First-principles data

Compound; Space group; Case; Functional; Result
SnHfO4; I4_1/amd, tetragonal; -; PBEsol; "average high-frequency dielectric constant 4.955; n_avg (long-wavelength limit, mean over directions) 2.226; optical birefringence (extraordinary minus ordinary) 0.233"
AuNi2Y3; P4/mmm, tetragonal; -; PBEsol; frequency of the lowest Γ-point optical mode (negative values denote imaginary frequencies) 51.64 cm-1
Bi2Li2Rb3K; Pm, monoclinic; -; HISS; calculated band gap Eg 1.01 eV
Al3NiRh2; P4/mmm, tetragonal; -; HSE06; ΔEf -1.13 eV atom⁻¹
Sc2YC2; P-3m1, trigonal; -; HISS; atomic volume 18.4 Å³/atom
ordered Mg0.75Zn0.25Se; R-3m, rhombohedral; -; PBEsol; "directional harmonic mean hole mass ⟨1/mh*⟩⁻¹ 0.563 m_e; Hill-averaged shear modulus GH 41.06 GPa; VRH-averaged elastic modulus E 102.8 GPa; c11 124.2 GPa; c12 43.50 GPa"
HfPdZnSi2; I-4m2; -; HSE06; DOS within ~0.2 eV of EF 0.163 states/eV per atom
ordered Ba0.25Sr0.75Te; P4/mmm, tetragonal; -; PBE0+SOC; calculated band gap Eg 2.73 eV
ordered Mg0.25Cd0.75Se; R3m, rhombohedral; -; PBEsol; frequency of the lowest Γ-point optical mode (negative values denote imaginary frequencies) 27.56 cm-1
Sc4GeSe2P; P2/m, monoclinic; -; r2SCAN; "ρ_calc 4.531 g/cm^3; mean nearest-neighbor separation 2.686 Å; unit-cell edge length a 6.651 Å; unit-cell parameter b 3.837 Å; lattice parameter c 6.713 Å; conventional unit-cell parameter β 109.2 °"
AlCuMg2Se4; I-42m, tetragonal; -3% isotropic strain within the (100) plane; AM05; "ΔE vs. the undeformed cell 8.343 meV/atom; average in-plane normal stress (+ tensile, − compressive) -1.881 GPa"
In4Au4Sc2YLa; C2/m, monoclinic; -; r2SCAN; DOS within ~0.4 eV of EF 0.550 states/eV per atom